First-principles data

crystal	system	method	remark	result
amorphous In-Ga-Zn oxide (In:Ga:Zn = 1:3:2)	O atom (of those within 4 Å) whose 1s level changes most at an O vacancy holding one H (charge +1)	r2SCAN meta-GGA	such values missed their lab check; a learned potential made the glass	¹⁷O C_Q magnitude (mean of 17 sites) 4.03 MHz; minimum magnitude of the ¹⁷O quadrupolar coupling constant C_Q over 17 sites 1.35 MHz; max abs(C_Q) of ¹⁷O over 17 sites 6.43 MHz; 1σ width of the distribution of oxygen-17 quadrupolar coupling (C_Q) magnitudes over 17 sites 1.51 MHz; mean absolute nuclear quadrupole coupling constant C_Q of oxygen-17 across the 5 sites bonded to 2 gallium and 1 zinc neighbours 4.94 MHz; size of the quadrupole coupling C_Q of ¹⁷O (mean over the 3 sites where it's bonded to 3 Ga) 5.00 MHz
amorphous ternary oxide containing indium and zinc in a mole ratio of 1 to 2	hydroxyl's O at interstitial H (charge -1; with two electrons trapped on metals)	r2SCAN meta-GGA	such values missed their lab check; a learned potential made the glass; most sites may ionize in a larger cell; some sites include a lasting rearrangement of the glass; most sites are probably less stable than at charge +1	¹⁷O C_Q magnitude (mean of 8 sites) 5.41 MHz; minimum magnitude of the ¹⁷O quadrupolar coupling constant C_Q over 8 sites 3.56 MHz; max abs(C_Q) of ¹⁷O over 8 sites 6.58 MHz; 1σ width of the distribution of oxygen-17 quadrupolar coupling (C_Q) magnitudes over 8 sites 1.12 MHz
amorphous multicomponent oxide with In, Ga and Zn cations in a mole ratio of 2:1:1	hydroxyl's O at interstitial H (charge +1)	HSE06 on r2SCAN geometries	such values missed their lab check; a learned potential made the glass; some sites aren't minima in HSE06; some sites include a lasting rearrangement of the glass	size of the quadrupole coupling C_Q of ¹⁷O (mean over the 4 sites where it's bonded to 1 In, 1 Ga and 1 Zn) 4.11 MHz
amorphous multicomponent oxide with In, Ga and Zn cations in a mole ratio of 2:3:1	hydroxyl's O at interstitial H (charge +1)	r2SCAN meta-GGA	such values missed their lab check; a learned potential made the glass; some sites include a lasting rearrangement of the glass	¹⁷O C_Q magnitude (mean of 8 sites) 5.88 MHz; minimum magnitude of the ¹⁷O quadrupolar coupling constant C_Q over 8 sites 5.07 MHz; max abs(C_Q) of ¹⁷O over 8 sites 6.93 MHz; 1σ width of the distribution of oxygen-17 quadrupolar coupling (C_Q) magnitudes over 8 sites 0.60 MHz
amorphous multicomponent oxide with In, Ga and Zn cations in a mole ratio of 2:1:2	hydroxyl's O at interstitial H (charge -1; with two electrons trapped on metals)	LAK on r2SCAN geometries	such values missed their lab check; a learned potential made the glass; most sites may ionize in a larger cell; some sites aren't minima in HSE06; most sites include a lasting rearrangement of the glass; most sites are probably less stable than at charge +1	mean absolute nuclear quadrupole coupling constant C_Q of oxygen-17 across the 3 sites bonded to 1 indium and 2 zinc neighbours 5.94 MHz
glassy InGaZnO₄	hydroxyl's O at interstitial H (charge +1)	r2SCAN meta-GGA	such values missed their lab check; a learned potential made the glass; some sites aren't minima in HSE06; some sites include a lasting rearrangement of the glass	mean absolute nuclear quadrupole coupling constant C_Q of oxygen-17 across the 6 sites bonded to 2 indium and 1 gallium neighbours 5.15 MHz; mean absolute nuclear quadrupole coupling constant C_Q of oxygen-17 across the 4 sites bonded to 2 indium and 1 zinc neighbours 4.67 MHz; size of the quadrupole coupling C_Q of ¹⁷O (mean over the 3 sites where it's bonded to 3 In) 5.82 MHz; mean absolute nuclear quadrupole coupling constant C_Q of oxygen-17 across the 8 sites bonded to 1 indium and 1 gallium neighbours 5.78 MHz; size of the quadrupole coupling C_Q of ¹⁷O (mean over the 8 sites where it's bonded to 1 In, 1 Ga and 1 Zn) 5.36 MHz; mean absolute nuclear quadrupole coupling constant C_Q of oxygen-17 across the 4 sites bonded to 1 indium and 1 zinc neighbours 6.26 MHz
amorphous In-Ga oxide (In:Ga = 3:1)	O atom (of those within 4 Å) whose 1s level changes most at an O vacancy (charge +2)	r2SCAN meta-GGA	such values missed their lab check; a learned potential made the glass; some sites include a lasting rearrangement of the glass	¹⁷O C_Q magnitude (mean of 16 sites) 3.68 MHz; minimum magnitude of the ¹⁷O quadrupolar coupling constant C_Q over 16 sites 1.80 MHz; max abs(C_Q) of ¹⁷O over 16 sites 5.99 MHz; 1σ width of the distribution of oxygen-17 quadrupolar coupling (C_Q) magnitudes over 16 sites 1.37 MHz; mean absolute nuclear quadrupole coupling constant C_Q of oxygen-17 across the 5 sites bonded to 2 indium and 1 gallium neighbours 4.78 MHz; mean absolute nuclear quadrupole coupling constant C_Q of oxygen-17 across the 4 sites bonded to 3 indium and 1 gallium neighbours 2.33 MHz
glassy Ga₂O₃	hydroxyl's O at interstitial H (charge -1; with two electrons trapped on metals)	r2SCAN meta-GGA	such values missed their lab check; a learned potential made the glass; most sites include a lasting rearrangement of the glass; most sites are probably less stable than at charge +1	¹⁷O C_Q magnitude (mean of 16 sites) 6.28 MHz; minimum magnitude of the ¹⁷O quadrupolar coupling constant C_Q over 16 sites 3.79 MHz; max abs(C_Q) of ¹⁷O over 16 sites 7.41 MHz; 1σ width of the distribution of oxygen-17 quadrupolar coupling (C_Q) magnitudes over 16 sites 0.99 MHz
amorphous multicomponent oxide with In, Ga and Zn cations in a mole ratio of 3:2:1	O atom (of those within 4 Å) whose 1s level changes most at an O vacancy holding one H (charge -1; with two electrons trapped on metals)	LAK on r2SCAN geometries	such values missed their lab check; a learned potential made the glass; most sites may ionize in a larger cell; some sites include a lasting rearrangement of the glass; most sites are probably less stable than at charge +1	¹⁷O C_Q magnitude (mean of 6 sites) 3.25 MHz; minimum magnitude of the ¹⁷O quadrupolar coupling constant C_Q over 6 sites 2.32 MHz; max abs(C_Q) of ¹⁷O over 6 sites 4.59 MHz; 1σ width of the distribution of oxygen-17 quadrupolar coupling (C_Q) magnitudes over 6 sites 0.93 MHz
amorphous In-Ga-Zn oxide (In:Ga:Zn = 4:2:3)	O atom (of those within 4 Å) whose 1s level changes most at an O vacancy (charge +2)	LAK on r2SCAN geometries	such values missed their lab check; a learned potential made the glass; some sites aren't minima in HSE06; some sites include a lasting rearrangement of the glass	¹⁷O C_Q magnitude (mean of 21 sites) 3.16 MHz; minimum magnitude of the ¹⁷O quadrupolar coupling constant C_Q over 21 sites 1.27 MHz; max abs(C_Q) of ¹⁷O over 21 sites 5.49 MHz; 1σ width of the distribution of oxygen-17 quadrupolar coupling (C_Q) magnitudes over 21 sites 1.27 MHz; size of the quadrupole coupling C_Q of ¹⁷O (mean over the 3 sites where it's bonded to 2 In, 1 Ga and 1 Zn) 1.73 MHz; mean absolute nuclear quadrupole coupling constant C_Q of oxygen-17 across the 3 sites bonded to 3 indium and 1 zinc neighbours 3.07 MHz
amorphous multicomponent oxide with In, Ga and Zn cations in a mole ratio of 1:1:4	O atom (of those within 4 Å) whose 1s level changes most at an O vacancy holding one H (charge -1; with two electrons trapped on metals)	r2SCAN meta-GGA	such values missed their lab check; a learned potential made the glass; most sites may ionize in a larger cell; some sites include a lasting rearrangement of the glass; most sites are probably less stable than at charge +1	¹⁷O C_Q magnitude (mean of 12 sites) 3.04 MHz; minimum magnitude of the ¹⁷O quadrupolar coupling constant C_Q over 12 sites 1.09 MHz; max abs(C_Q) of ¹⁷O over 12 sites 5.07 MHz; 1σ width of the distribution of oxygen-17 quadrupolar coupling (C_Q) magnitudes over 12 sites 1.09 MHz
amorphous In-Ga oxide (In:Ga = 1:1)	O atom (of those within 4 Å) whose 1s level changes most at an O vacancy holding two H (charge 0)	LAK on r2SCAN geometries	such values missed their lab check; a learned potential made the glass; some sites include a lasting rearrangement of the glass	¹⁷O C_Q magnitude (mean of 4 sites) 3.27 MHz; minimum magnitude of the ¹⁷O quadrupolar coupling constant C_Q over 4 sites 2.81 MHz; max abs(C_Q) of ¹⁷O over 4 sites 3.76 MHz; 1σ width of the distribution of oxygen-17 quadrupolar coupling (C_Q) magnitudes over 4 sites 0.50 MHz
amorphous In-Ga-Zn oxide (In:Ga:Zn = 1:4:1)	O atom (of those within 4 Å) whose 1s level changes most at interstitial H (charge -1)	HSE06 on r2SCAN geometries	such values missed their lab check; a learned potential made the glass; some sites include a lasting rearrangement of the glass; most sites probably have a lower form	¹⁷O C_Q magnitude (mean of 8 sites) 5.29 MHz; minimum magnitude of the ¹⁷O quadrupolar coupling constant C_Q over 8 sites 3.83 MHz; max abs(C_Q) of ¹⁷O over 8 sites 5.94 MHz; 1σ width of the distribution of oxygen-17 quadrupolar coupling (C_Q) magnitudes over 8 sites 0.66 MHz
amorphous In-Zn oxide (In:Zn = 2:1)	O atom (of those within 4 Å) whose 1s level changes most at an O vacancy (charge +2)	r2SCAN meta-GGA	such values missed their lab check; a learned potential made the glass; some sites include a lasting rearrangement of the glass	¹⁷O C_Q magnitude (mean of 8 sites) 2.52 MHz; minimum magnitude of the ¹⁷O quadrupolar coupling constant C_Q over 8 sites 1.48 MHz; max abs(C_Q) of ¹⁷O over 8 sites 4.96 MHz; 1σ width of the distribution of oxygen-17 quadrupolar coupling (C_Q) magnitudes over 8 sites 1.12 MHz; mean absolute nuclear quadrupole coupling constant C_Q of oxygen-17 across the 3 sites bonded to 3 indium and 1 zinc neighbours 1.98 MHz; size of the quadrupole coupling C_Q of ¹⁷O (mean over the 3 sites where it's bonded to 4 In) 2.31 MHz
amorphous multicomponent oxide with In, Ga and Zn cations in a mole ratio of 10:1:1	O atom (of those within 4 Å) whose 1s level changes most at an O vacancy (charge +2)	r2SCAN meta-GGA	such values missed their lab check; a learned potential made the glass; some sites aren't minima in HSE06; some sites include a lasting rearrangement of the glass	¹⁷O C_Q magnitude (mean of 16 sites) 3.14 MHz; minimum magnitude of the ¹⁷O quadrupolar coupling constant C_Q over 16 sites 1.39 MHz; max abs(C_Q) of ¹⁷O over 16 sites 5.70 MHz; 1σ width of the distribution of oxygen-17 quadrupolar coupling (C_Q) magnitudes over 16 sites 1.11 MHz; mean absolute nuclear quadrupole coupling constant C_Q of oxygen-17 across the 3 sites bonded to 3 indium and 1 zinc neighbours 2.86 MHz; size of the quadrupole coupling C_Q of ¹⁷O (mean over the 6 sites where it's bonded to 4 In) 2.54 MHz
amorphous Ga-Zn oxide (Ga:Zn = 5:1)	O atom (of those within 4 Å) whose 1s level changes most at interstitial H (charge -1)	r2SCAN meta-GGA	such values missed their lab check; a learned potential made the glass; some sites include a lasting rearrangement of the glass; most sites probably have a lower form	¹⁷O C_Q magnitude (mean of 8 sites) 5.06 MHz; minimum magnitude of the ¹⁷O quadrupolar coupling constant C_Q over 8 sites 2.90 MHz; max abs(C_Q) of ¹⁷O over 8 sites 5.93 MHz; 1σ width of the distribution of oxygen-17 quadrupolar coupling (C_Q) magnitudes over 8 sites 0.97 MHz; mean absolute nuclear quadrupole coupling constant C_Q of oxygen-17 across the 3 sites bonded to 2 gallium and 1 zinc neighbours 4.54 MHz; size of the quadrupole coupling C_Q of ¹⁷O (mean over the 5 sites where it's bonded to 3 Ga) 5.37 MHz